Simulation summary

r2SCAN gives cubic HfRhBi in F-43m an electron effective mass of 0.15 m₀.
AM05 predicts that tetragonal BeAl2SiAs4 in I-42m has an electron effective mass of 0.34 m₀.